Simulation summary

We ran DFT-PBEsol on KAu5 (P6/mmm) (r2SCAN-relaxed structure) and found that its specific Sharvin conductance, (0001) plane is 0.487 ×10¹⁵ S/m², its specific Sharvin conductance, (10-10) plane is 0.367 ×10¹⁵ S/m², its specific Sharvin conductance, (11-20) plane is 0.374 ×10¹⁵ S/m² and its specific Sharvin conductance, (10-11) plane is 0.471 ×10¹⁵ S/m². We ran r2SCAN + SOC on Rb2Au3 (Immm) (r2SCAN structure, axes a < b < c) and found that its specific Sharvin conductance, (001) plane is 0.0968 ×10¹⁵ S/m², its specific Sharvin conductance, (100) plane is 0.252 ×10¹⁵ S/m², its specific Sharvin conductance, (010) plane is 0.266 ×10¹⁵ S/m², its specific Sharvin conductance, (110) plane is 0.303 ×10¹⁵ S/m², its specific Sharvin conductance, (101) plane is 0.242 ×10¹⁵ S/m² and its specific Sharvin conductance, (011) plane is 0.249 ×10¹⁵ S/m². When La2MgNi2 (P4/mbm) (r2SCAN-relaxed structure) is calculated with DFT-PBEsol, the specific Sharvin conductance, (001) plane is 0.464 ×10¹⁵ S/m², the specific Sharvin conductance, (100) plane is 0.392 ×10¹⁵ S/m², the specific Sharvin conductance, (110) plane is 0.383 ×10¹⁵ S/m², the specific Sharvin conductance, (101) plane is 0.467 ×10¹⁵ S/m² and the specific Sharvin conductance, (111) plane is 0.459 ×10¹⁵ S/m². When LaOsGe3 (I4mm) (r2SCAN structure) is calculated with DFT-HSE06, the specific Sharvin conductance, (001) plane is 0.452 ×10¹⁵ S/m², the specific Sharvin conductance, (100) plane is 0.307 ×10¹⁵ S/m², the specific Sharvin conductance, (110) plane is 0.296 ×10¹⁵ S/m², the specific Sharvin conductance, (101) plane is 0.345 ×10¹⁵ S/m² and the specific Sharvin conductance, (111) plane is 0.318 ×10¹⁵ S/m². We ran LAK on CaCu2Si2 (I4/mmm) (r2SCAN structure) and found that its specific Sharvin conductance, (001) plane is 0.664 ×10¹⁵ S/m², its specific Sharvin conductance, (100) plane is 0.559 ×10¹⁵ S/m², its specific Sharvin conductance, (110) plane is 0.551 ×10¹⁵ S/m², its specific Sharvin conductance, (101) plane is 0.586 ×10¹⁵ S/m² and its specific Sharvin conductance, (111) plane is 0.565 ×10¹⁵ S/m². We ran r2SCAN + SOC on ZrMoSi (Pnma) (r2SCAN-relaxed structure, b < a < c) and found that its specific Sharvin conductance, (001) plane is 0.339 ×10¹⁵ S/m², its specific Sharvin conductance, (100) plane is 0.378 ×10¹⁵ S/m², its specific Sharvin conductance, (010) plane is 0.297 ×10¹⁵ S/m², its specific Sharvin conductance, (110) plane is 0.312 ×10¹⁵ S/m², its specific Sharvin conductance, (101) plane is 0.360 ×10¹⁵ S/m² and its specific Sharvin conductance, (011) plane is 0.298 ×10¹⁵ S/m². When YAgSb2 (P4/nmm) (r2SCAN-relaxed structure) is calculated with DFT-PBEsol, the specific Sharvin conductance, (001) plane is 0.150 ×10¹⁵ S/m², the specific Sharvin conductance, (100) plane is 0.414 ×10¹⁵ S/m², the specific Sharvin conductance, (110) plane is 0.371 ×10¹⁵ S/m², the specific Sharvin conductance, (101) plane is 0.393 ×10¹⁵ S/m² and the specific Sharvin conductance, (111) plane is 0.360 ×10¹⁵ S/m². When LaAl (Cmcm) (r2SCAN-relaxed structure, c < b < a) is calculated with DFT-PBEsol, the specific Sharvin conductance, (111) plane is 0.246 ×10¹⁵ S/m². When LaIrIn2 (Cmcm) (structure optimized with r2SCAN, axes chosen so that b > c > a) is calculated with r2SCAN + SOC, the specific Sharvin conductance, (111) plane is 0.373 ×10¹⁵ S/m². When Zr2Ni2Sn (P4_2/mnm) (r2SCAN-relaxed structure) is calculated with LAK, the specific Sharvin conductance, (001) plane is 0.347 ×10¹⁵ S/m², the specific Sharvin conductance, (100) plane is 0.250 ×10¹⁵ S/m², the specific Sharvin conductance, (110) plane is 0.237 ×10¹⁵ S/m², the specific Sharvin conductance, (101) plane is 0.310 ×10¹⁵ S/m² and the specific Sharvin conductance, (111) plane is 0.295 ×10¹⁵ S/m². When Li2RhIn (F-43m) (r2SCAN-relaxed structure) is calculated with r2SCAN + SOC, the specific Sharvin conductance, (001) plane is 0.722 ×10¹⁵ S/m², the specific Sharvin conductance, (110) plane is 0.680 ×10¹⁵ S/m² and the specific Sharvin conductance, (111) plane is 0.684 ×10¹⁵ S/m². We ran DFT-PBEsol on titanium phosphide (P6_3/mmc) (r2SCAN-relaxed structure) and found that its specific Sharvin conductance, (0001) plane is 0.270 ×10¹⁵ S/m², its specific Sharvin conductance, (10-10) plane is 0.346 ×10¹⁵ S/m², its specific Sharvin conductance, (11-20) plane is 0.355 ×10¹⁵ S/m² and its specific Sharvin conductance, (10-11) plane is 0.344 ×10¹⁵ S/m². When ZrPdSb (Pnma) (r2SCAN-relaxed structure, b < a < c) is calculated with DFT-PBEsol, the specific Sharvin conductance, (001) plane is 0.258 ×10¹⁵ S/m², the specific Sharvin conductance, (100) plane is 0.311 ×10¹⁵ S/m², the specific Sharvin conductance, (010) plane is 0.221 ×10¹⁵ S/m², the specific Sharvin conductance, (110) plane is 0.249 ×10¹⁵ S/m², the specific Sharvin conductance, (101) plane is 0.314 ×10¹⁵ S/m² and the specific Sharvin conductance, (011) plane is 0.230 ×10¹⁵ S/m². We ran DFT-r2SCAN on TiNiAs (Pnma) (r2SCAN-relaxed structure, b < a < c) and found that its specific Sharvin conductance, (001) plane is 0.336 ×10¹⁵ S/m², its specific Sharvin conductance, (100) plane is 0.425 ×10¹⁵ S/m², its specific Sharvin conductance, (010) plane is 0.302 ×10¹⁵ S/m², its specific Sharvin conductance, (110) plane is 0.332 ×10¹⁵ S/m², its specific Sharvin conductance, (101) plane is 0.400 ×10¹⁵ S/m² and its specific Sharvin conductance, (011) plane is 0.304 ×10¹⁵ S/m². We ran r2SCAN + SOC on SrAu2 (Imma) (r2SCAN structure, axes a < b < c) and found that its specific Sharvin conductance, (111) plane is 0.403 ×10¹⁵ S/m². When Hf2Co (Fd-3m) (r2SCAN structure) is calculated with DFT-PBEsol, the specific Sharvin conductance, (001) plane is 0.269 ×10¹⁵ S/m², the specific Sharvin conductance, (110) plane is 0.294 ×10¹⁵ S/m² and the specific Sharvin conductance, (111) plane is 0.311 ×10¹⁵ S/m². When ditantalum nitride (P-3m1) is calculated with DFT-PBEsol (remark: not checked against measurements), the specific Sharvin conductance, (0001) plane is 0.858 ×10¹⁵ S/m², the specific Sharvin conductance, (10-10) plane is 0.697 ×10¹⁵ S/m², the specific Sharvin conductance, (11-20) plane is 0.691 ×10¹⁵ S/m², the specific Sharvin conductance, (10-11) plane is 0.736 ×10¹⁵ S/m² and the average Sharvin conductance per unit area over all plane orientations is 0.739 ×10¹⁵ S/m². We ran LAK on La3Pd4Si4 (Immm) (r2SCAN-optimized geometry with lattice parameters a < b < c) and found that its specific Sharvin conductance, (111) plane is 0.462 ×10¹⁵ S/m². When BaCu (P63/mmc) (r2SCAN structure) is calculated with DFT-r2SCAN (remark: without dispersion, so weakly bound layers or chains may lie too far apart), the specific Sharvin conductance, (0001) plane is 0.205 ×10¹⁵ S/m², the specific Sharvin conductance, (10-10) plane is 0.229 ×10¹⁵ S/m², the specific Sharvin conductance, (11-20) plane is 0.227 ×10¹⁵ S/m² and the specific Sharvin conductance, (10-11) plane is 0.236 ×10¹⁵ S/m². We ran RPBE on anti-post-perovskite V3PN (remark: not checked against measurements) and found that its specific Sharvin conductance, (111) plane is 0.774 ×10¹⁵ S/m² and its average Sharvin conductance per unit area over all plane orientations is 0.711 ×10¹⁵ S/m². When cubic platinum dibismuthide (r2SCAN-relaxed structure) is calculated with DFT-r2SCAN (remark: without dispersion, so weakly bound layers or chains may lie too far apart), the specific Sharvin conductance, (001) plane is 0.259 ×10¹⁵ S/m², the specific Sharvin conductance, (110) plane is 0.253 ×10¹⁵ S/m² and the specific Sharvin conductance, (111) plane is 0.250 ×10¹⁵ S/m². When LaNi4Si (Cmmm) (r2SCAN cell and atomic positions, with b > a > c) is calculated with LAK, the specific Sharvin conductance, (111) plane is 0.588 ×10¹⁵ S/m². When ZrCuGa (P6_3/mmc) is calculated with DFT-HSE06 (remark: not checked against measurements; the lattice has imaginary phonons at 295 K in one or more functionals), the specific Sharvin conductance, (0001) plane is 0.611 ×10¹⁵ S/m², the specific Sharvin conductance, (10-10) plane is 0.552 ×10¹⁵ S/m², the specific Sharvin conductance, (11-20) plane is 0.566 ×10¹⁵ S/m², the specific Sharvin conductance, (10-11) plane is 0.614 ×10¹⁵ S/m² and the average Sharvin conductance per unit area over all plane orientations is 0.613 ×10¹⁵ S/m². We ran RPBE on Re3B (Cmcm) (remark: not checked against measurements; the lattice has imaginary phonons at 295 K in one or more functionals) and found that its specific Sharvin conductance, (001) plane is 0.803 ×10¹⁵ S/m², its specific Sharvin conductance, (100) plane is 0.901 ×10¹⁵ S/m², its specific Sharvin conductance, (010) plane is 0.549 ×10¹⁵ S/m², its specific Sharvin conductance, (110) plane is 0.882 ×10¹⁵ S/m², its specific Sharvin conductance, (101) plane is 0.915 ×10¹⁵ S/m² and its specific Sharvin conductance, (011) plane is 0.756 ×10¹⁵ S/m². We ran r2SCAN + SOC on BaCuSn2 (Cmcm) (r2SCAN cell and atomic positions, with b > a > c) and found that its specific Sharvin conductance, (111) plane is 0.383 ×10¹⁵ S/m². When La2PI2 (P-3m1) (r2SCAN-relaxed structure) is calculated with LAK (remark: without dispersion, so weakly bound layers or chains may lie too far apart), the specific Sharvin conductance, (0001) plane is 0.0288 ×10¹⁵ S/m², the specific Sharvin conductance, (10-10) plane is 0.248 ×10¹⁵ S/m², the specific Sharvin conductance, (11-20) plane is 0.252 ×10¹⁵ S/m² and the specific Sharvin conductance, (10-11) plane is 0.236 ×10¹⁵ S/m². When HfOsSi (P-62m) is calculated with DFT-HSE06 (remark: not checked against measurements; the lattice has imaginary phonons at 295 K in one or more functionals), the specific Sharvin conductance, (0001) plane is 0.787 ×10¹⁵ S/m², the specific Sharvin conductance, (10-10) plane is 0.235 ×10¹⁵ S/m², the specific Sharvin conductance, (11-20) plane is 0.233 ×10¹⁵ S/m², the specific Sharvin conductance, (10-11) plane is 0.686 ×10¹⁵ S/m² and the average Sharvin conductance per unit area over all plane orientations is 0.485 ×10¹⁵ S/m². When Heusler MgNi2Sn (r2SCAN-relaxed structure) is calculated with DFT-PBEsol, the specific Sharvin conductance, (001) plane is 0.911 ×10¹⁵ S/m², the specific Sharvin conductance, (110) plane is 0.916 ×10¹⁵ S/m² and the specific Sharvin conductance, (111) plane is 0.935 ×10¹⁵ S/m². We ran DFT-r2SCAN on Zr3O (P6_322) (r2SCAN-relaxed structure) and found that its specific Sharvin conductance, (0001) plane is 0.506 ×10¹⁵ S/m², its specific Sharvin conductance, (10-10) plane is 0.234 ×10¹⁵ S/m², its specific Sharvin conductance, (11-20) plane is 0.236 ×10¹⁵ S/m² and its specific Sharvin conductance, (10-11) plane is 0.414 ×10¹⁵ S/m². We ran DFT-r2SCAN on L12 scandium trialuminide (r2SCAN-relaxed structure) and found that its specific Sharvin conductance, (001) plane is 0.581 ×10¹⁵ S/m², its specific Sharvin conductance, (110) plane is 0.571 ×10¹⁵ S/m² and its specific Sharvin conductance, (111) plane is 0.545 ×10¹⁵ S/m². When Au2Be (I4/mmm) is calculated with TASK (remark: not checked against measurements), the specific Sharvin conductance, (001) plane is 0.832 ×10¹⁵ S/m², the specific Sharvin conductance, (100) plane is 0.847 ×10¹⁵ S/m², the specific Sharvin conductance, (110) plane is 0.816 ×10¹⁵ S/m², the specific Sharvin conductance, (101) plane is 0.838 ×10¹⁵ S/m², the specific Sharvin conductance, (111) plane is 0.834 ×10¹⁵ S/m² and the average Sharvin conductance per unit area over all plane orientations is 0.843 ×10¹⁵ S/m². We ran DFT-r2SCAN on Ca2InN (Cmcm) (r2SCAN structure, axes a < c < b) and found that its specific Sharvin conductance, (111) plane is 0.313 ×10¹⁵ S/m².